DFT results

| compound | space group | method | remark | total-energy difference E − E_P63mc [meV/atom] |
|---|---|---|---|---|
| trigonal SiC | P3m1, #156 | revPBE | doubtful: it includes the strain energy of another functional's geometry | 0.96 |